[r²SCAN+rVV10] TiN(111), with a full layer of NH in the places of the next N, reaction N-H* + MgCp2 → N-Mg(C5H5)* + CpH (first ligand exchange), surface supercell of 0.93 nm² (remark: not checked against measurements): energy of adsorption before reaction, with negative values for bound states = -0.55 eV, reaction energy with both reactants and products at infinite separation = -0.66 eV, reaction energy from separated reactants to adsorbed products, before desorption = -1.17 eV, desorption energy E_des (gaseous product) = 0.51 eV
[DFT (PBEsol)] grain-boundary diffusion of C along the (10-11)[1-210] symmetric tilt boundary of hcp Ru (remark: the same calculation in r2SCAN missed its lab check): E_segr vs the solute in its ground-state site in bulk Ru (<0 = bound) = -0.46 eV
[rev-vdW-DF2] WO adsorbed on the silicon-terminated (112) face of tetragonal WSi2 already covered with 12.1 oxygen atoms per square nanometer, A = 1.24 nm² (remark: the surface itself rearranges; the layer rearranges into a higher form than its reference, and a lower one may exist; may include a further rebuilding of the surface): total net Bader charge summed over the adsorbate atoms = -0.72 e, work-function difference between the surface with and without the adsorbate = 0.12 eV, highest-frequency harmonic mode of the adsorbate = 682 cm-1
[PBEsol on HSE06 geometries] MgO in Fm-3m, nearest-neighbor V_Mg–Ti_Mg pair, charge +2, spin 1, about C2v symmetry, nucleus: Mg with 6 O at 2.06 to 2.13 Å, 2.13 Å from the atom with the most spin (remark: HSE06, which gave the structure, may spread the hole too far): ²⁵Mg nuclear quadrupole coupling constant = -0.71 MHz, Voronoi spin population of the atom = -0.006 electrons
[HSE06 on r²SCAN geometries] amorphous oxide of Ga and Zn in the atomic ratio 5:1, Ga atom (neighbours O at 1.82, 1.86, 1.88 and 1.92 Å; nearest metal Zn at 2.94 Å; 3.13 Å from the defect) at interstitial H (charge +1; as a hydroxyl; nearest metals Ga at 2.4 Å, Zn at 2.6 Å, Ga at 2.6 Å, Zn at 3.1 Å and Ga at 3.1 Å) (remark: such values missed their lab check; a learned potential made the glass; includes a lasting rearrangement of the glass): quadrupole interaction constant C_Q of the ⁷¹Ga nucleus = -14.3 MHz, EFG tensor asymmetry = 0.80
[PBEsol ΔSCF on r²SCAN+rVV10 geometries] β-Si3N4(0001):F,NH (6.0 and 6.0 nm⁻²), Al atom (bonded to 3 Cl, and to F of the surface) of intact adsorbed AlCl3, at a coverage of 0.67/nm² (remark: its lab check passed, but had no case like this; its calibration, in a metal, may not carry over): Al 2p3/2 binding energy (referenced to the vacuum level of the adsorbate-free surface, calibrated to one measured line) = 80.71 eV
[r²SCAN on HSE06 geometries] cubic Y2O3 in Ia-3, nearest-neighbor V_O–Si_Y pair, charge +2, spin 1/2, on the Y site with 6 O at a mean 2.28 Å, about C1 symmetry, nucleus: Y with 5 O at 2.19 to 2.46 Å, with the most spin: Voronoi spin population of the atom = 0.230 electrons
[HSE06 on r²SCAN geometries] amorphous 2:3:1 indium-gallium-zinc oxide, In atom (bonded to 4 O; to 5 O without the defect; 2.35 Å from the defect) at an O vacancy (charge +2; the missing O was bonded to 2 In and 1 Ga; nearest metals In at 2.1 Å, In at 2.4 Å, Ga at 2.8 Å, Ga at 3.1 Å and Zn at 3.3 Å) (remark: such values missed their lab check, which had only other elements; a learned potential made the glass; includes a lasting rearrangement of the glass): ¹¹⁵In quadrupole coupling C_Q (eQV_zz/h) = -414 MHz